RbCsAg2Te2 (C2/m) by r2SCAN meta-GGA => largest normal-mode wavenumber at the simulation cell's Brillouin-zone center 139.6 cm-1
ZrSe2 (P21/m), in the ZrS2 lattice by TASK => calculated band-gap energy 0.83 eV; vs expt.: unstrained ZrSe2 (1T, P-3m1): band gap = 1.1 eV
scheelite-type BaWO4 (I41/a), at p = 6 GPa by HSE03+SOC => calculated minimum direct energy gap 6.088 eV
TiAuIn2 (P4/mmm) by DFT (PBEsol) => bulk modulus B_0 112 GPa
SrGeF6 (Fm-3m), -1.2% biaxial strain in the (111) plane by DD-r²SCANH+SOC => calculated band-gap energy 13.48 eV
BaHfSb2O8 (C2/m) by DFT (PBEsol) => electron effective mass 0.45 mₑ
Ba3CaTe4 (Cmmm) by r2SCAN meta-GGA (remark: doubtful) => electron effective mass 0.39 mₑ
In2AlGaS4 (Cm), +0.5% biaxial strain in the (010) plane by r2SCAN meta-GGA => volume per atom 24.2 Å³/atom
In2Ga4AsP3Sb2 (C2), on the lattice of In2Al4AsP3Sb2 by DFT (PBEsol) => lowest Γ-point phonon frequency excluding acoustic modes (imaginary reported as negative) 43.49 cm-1
In2Ga2PSb3 (P3m1) by r²SCAN+SOC => ΔE_f -0.17 eV atom⁻¹
As4S5 (P21/m), at 1 GPa by PET-MAD-S 1.6+D3(BJ) (machine-learned potential) => lowest Γ-point phonon frequency excluding acoustic modes (imaginary reported as negative) 34.14 cm-1
Sr3LaY3O9 (R3), in the Ba3LaY3O9 lattice by r²SCAN+D3(BJ)-ATM => relative permittivity ε_r (electronic contribution, averaged over directions) 3.668, static refractive index n(0) averaged over directions 1.915, birefringence (n_e − n_o) 0.015
La6Al2O (Fm-3m), uniaxial [110] strain of +0.75% by r2SCAN meta-GGA => volume per atom 28.9 Å³/atom
LiSeAsS (Pm) by rev-vdW-DF2 (remark: without LO-TO splitting) => top zone-centre optical mode 384 cm-1
CaMgSi2Al (I-4m2), on the lattice of CaMgGa2Al by r2SCAN meta-GGA => intrinsic resistivity at 300 K 37.5 μΩ·cm
LiPd2Ni9 (P-3m1) by DFT (PBEsol) (remark: without LO-TO splitting) => top zone-centre optical mode 466 cm-1
InAl4Sb5 (I-4m2), -1.6% biaxial strain in the (001) plane by DFT (PBEsol) => volume per atom 29.7 Å³/atom
Co2SbAsSe2 (P21) by HSE06 hybrid DFT => mass per unit volume 7.808 g/cm^3, average nearest-neighbor distance 2.409 angstrom, lattice parameter a 5.852 angstrom, lattice parameter b 5.851 angstrom, cell parameter along the c axis 5.871 angstrom, cell angle beta (conventional cell) 90.70 deg
MgCd3Se2Te2 (Amm2) by HSE12 => hole effective mass (harmonic mean over directions) 0.313 mₑ, Voigt–Reuss–Hill shear modulus 15.67 GPa, VRH Young's modulus 42.11 GPa, Poisson's ratio (Voigt–Reuss–Hill average) 0.344, polycrystalline longitudinal sound velocity 3.583 km s⁻¹, polycrystalline transverse sound velocity 1.748 km s⁻¹
CaRu2Al3 (P4/mmm) by DFT (PBEsol) => electronic DOS in a window of about ±0.2 eV centered on the Fermi energy 0.588 states/eV per atom
In2BiSe (R-3m) by r2SCAN meta-GGA => volume per atom 27.9 Å³/atom
Mg4NiGa (I422) by r2SCAN meta-GGA => volume per atom 18.1 Å³/atom
Ra2SO (Imm2) by r2SCAN meta-GGA => hole effective mass (harmonic mean over directions) 1.033 mₑ, largest normal-mode wavenumber at the simulation cell's Brillouin-zone center 336.0 cm-1, ΔE_mix vs. P63/mmc RaO and P63/mmc RaS 99.09 meV atom⁻¹
Nb2Pd (I4/mcm) by HSE06 hybrid DFT => lowest Γ-point phonon frequency excluding acoustic modes (imaginary reported as negative) 66.05 cm-1